Calculated properties

Within transition-state theory on r2SCAN+rVV10 with PBEsol's prefactor, a single Zr adatom at a type-A step edge (square microfacet) of Ru(0001) (remark: this method missed its lab check on barriers; the slab's magnetism may be an artefact) is found to have a hopping rate per path along the step edge, at its foot, at 25 °C of 950 s⁻¹, a hopping rate per path along the step edge, at its foot, at 100 °C of 76000 s⁻¹, a hopping rate per path along the step edge, at its foot, at 250 °C of 1.1e+07 s⁻¹ and a hopping rate per path along the step edge, at its foot, at 400 °C of 1.8e+08 s⁻¹. a single tin adatom at the B-type step edge, with its triangular microfacet, on gold (111) was studied in transition-state theory on PBEsol with r2SCAN+rVV10's prefactor (remark: the same calculation in r2SCAN+rVV10 missed its lab check on barriers), where its hopping rate per path along the step edge, at its foot, at 25 °C equals 1.6e+06 s⁻¹, its hopping rate per path along the step edge, at its foot, at 100 °C equals 2.5e+07 s⁻¹, its hopping rate per path along the step edge, at its foot, at 250 °C equals 5.9e+08 s⁻¹ and its hopping rate per path along the step edge, at its foot, at 400 °C equals 3.4e+09 s⁻¹. a single Bi adatom at a close-packed step on the Ta(110) surface was studied in transition-state theory on PBEsol (remark: the same calculation in r2SCAN+rVV10 missed its lab check on barriers), where its hopping rate per path along the step edge, at its foot, at 25 °C equals 5600 s⁻¹, its hopping rate per path along the step edge, at its foot, at 100 °C equals 280000 s⁻¹, its hopping rate per path along the step edge, at its foot, at 250 °C equals 2.4e+07 s⁻¹ and its hopping rate per path along the step edge, at its foot, at 400 °C equals 2.9e+08 s⁻¹. Within transition-state theory on RPBE, a single Ti adatom at a close-packed step on the Ni(100) surface (remark: the same calculation in r2SCAN+rVV10 missed its lab check on barriers) is found to have a hopping rate per path along the step edge, at its foot, at 25 °C of 1.6e+06 s⁻¹, a hopping rate per path along the step edge, at its foot, at 100 °C of 3.1e+07 s⁻¹, a hopping rate per path along the step edge, at its foot, at 250 °C of 8.8e+08 s⁻¹ and a hopping rate per path along the step edge, at its foot, at 400 °C of 5.7e+09 s⁻¹. Within transition-state theory on r2SCAN+rVV10, a single Pd adatom at a type-A step edge (square microfacet) of Al(111) (remark: this method missed its lab check on barriers; the adatom is metastable, as it's lower once it enters or rearranges the surface) is found to have a hopping rate per path along the step edge, at its foot, at 25 °C of 31 s⁻¹, a hopping rate per path along the step edge, at its foot, at 100 °C of 5200 s⁻¹, a hopping rate per path along the step edge, at its foot, at 250 °C of 1.8e+06 s⁻¹ and a hopping rate per path along the step edge, at its foot, at 400 °C of 4.5e+07 s⁻¹. a single W adatom at a type-A step edge (square microfacet) of Ir(111) was studied in transition-state theory on RPBE with r2SCAN+rVV10's prefactor (remark: the same calculation in r2SCAN+rVV10 missed its lab check on barriers), where its hopping rate per path along the step edge, at its foot, at 25 °C equals 2.6e-09 s⁻¹, its hopping rate per path along the step edge, at its foot, at 100 °C equals 4.7e-05 s⁻¹, its hopping rate per path along the step edge, at its foot, at 250 °C equals 3.2 s⁻¹ and its hopping rate per path along the step edge, at its foot, at 400 °C equals 1600 s⁻¹. Within transition-state theory on PBEsol, a single iron adatom at the B-type step edge, with its triangular microfacet, on hafnium (0001) (remark: the same calculation in r2SCAN+rVV10 missed its lab check on barriers; the adatom is metastable, as it's lower once it enters or rearranges the surface; functionals disagree on its spin) is found to have a hopping rate per path along the step edge, at its foot, at 25 °C of 7.9e+10 s⁻¹. Within transition-state theory on PBEsol, a single nickel adatom at the B-type step edge, with its triangular microfacet, on rhodium (111) (remark: the same calculation in r2SCAN+rVV10 missed its lab check on barriers) is found to have a hopping rate per path along the step edge, at its foot, at 25 °C of 870 s⁻¹, a hopping rate per path along the step edge, at its foot, at 100 °C of 67000 s⁻¹, a hopping rate per path along the step edge, at its foot, at 250 °C of 9.3e+06 s⁻¹ and a hopping rate per path along the step edge, at its foot, at 400 °C of 1.4e+08 s⁻¹. a single In adatom at a close-packed step of Mo(110) was studied in transition-state theory on PBEsol with r2SCAN+rVV10's prefactor (remark: the same calculation in r2SCAN+rVV10 missed its lab check on barriers), where its hopping rate per path along the step edge, at its foot, at 25 °C equals 2.2e+07 s⁻¹, its hopping rate per path along the step edge, at its foot, at 100 °C equals 2.2e+08 s⁻¹, its hopping rate per path along the step edge, at its foot, at 250 °C equals 2.9e+09 s⁻¹ and its hopping rate per path along the step edge, at its foot, at 400 °C equals 1.2e+10 s⁻¹. Within transition-state theory on PBEsol with r2SCAN+rVV10's prefactor, a single Sb adatom at a close-packed step on the Pt(100) surface (remark: the same calculation in r2SCAN+rVV10 missed its lab check on barriers) is found to have a hopping rate per path along the step edge, at its foot, at 25 °C of 46 s⁻¹, a hopping rate per path along the step edge, at its foot, at 100 °C of 6900 s⁻¹, a hopping rate per path along the step edge, at its foot, at 250 °C of 2.1e+06 s⁻¹ and a hopping rate per path along the step edge, at its foot, at 400 °C of 4.9e+07 s⁻¹. a single Bi adatom at a close-packed step on the W(110) surface was studied in transition-state theory on r2SCAN+rVV10 (remark: this method missed its lab check on barriers; the slab's magnetism may be an artefact), where its hopping rate per path along the step edge, at its foot, at 25 °C equals 20000 s⁻¹, its hopping rate per path along the step edge, at its foot, at 100 °C equals 730000 s⁻¹, its hopping rate per path along the step edge, at its foot, at 250 °C equals 4.4e+07 s⁻¹ and its hopping rate per path along the step edge, at its foot, at 400 °C equals 4.3e+08 s⁻¹. a single molybdenum adatom at the B-type step edge, with its triangular microfacet, on magnesium (0001) was studied in transition-state theory on PBEsol with r2SCAN+rVV10's prefactor (remark: the same calculation in r2SCAN+rVV10 missed its lab check on barriers; the adatom is metastable, as it's lower once it enters or rearranges the surface; functionals disagree on its spin; only a scale, as the barrier is under 3 kT), where its hopping rate per path along the step edge, at its foot, at 400 °C equals 9.7e+10 s⁻¹. Within transition-state theory on RPBE with PBEsol's prefactor, a single Ti adatom at a close-packed step of Nb(110) (remark: the same calculation in r2SCAN+rVV10 missed its lab check on barriers; functionals disagree on its spin; the slab's magnetism may be an artefact) is found to have a hopping rate per path along the step edge, at its foot, at 25 °C of 2.9e+07 s⁻¹, a hopping rate per path along the step edge, at its foot, at 100 °C of 3e+08 s⁻¹, a hopping rate per path along the step edge, at its foot, at 250 °C of 4.1e+09 s⁻¹ and a hopping rate per path along the step edge, at its foot, at 400 °C of 1.8e+10 s⁻¹. Within transition-state theory on r2SCAN+rVV10, a single Mn adatom at a B step (with a triangular microfacet) of Os(0001) (remark: this method missed its lab check on barriers) is found to have a hopping rate per path along the step edge, at its foot, at 25 °C of 4.6e+07 s⁻¹, a hopping rate per path along the step edge, at its foot, at 100 °C of 3.7e+08 s⁻¹, a hopping rate per path along the step edge, at its foot, at 250 °C of 3.9e+09 s⁻¹ and a hopping rate per path along the step edge, at its foot, at 400 °C of 1.4e+10 s⁻¹. a single Mo adatom at an A step (with a square microfacet) of Zr(0001) was studied in transition-state theory on PBEsol (remark: the same calculation in r2SCAN+rVV10 missed its lab check on barriers), where its hopping rate per path along the step edge, at its foot, at 25 °C equals 0.058 s⁻¹, its hopping rate per path along the step edge, at its foot, at 100 °C equals 35 s⁻¹, its hopping rate per path along the step edge, at its foot, at 250 °C equals 51000 s⁻¹ and its hopping rate per path along the step edge, at its foot, at 400 °C equals 2.9e+06 s⁻¹.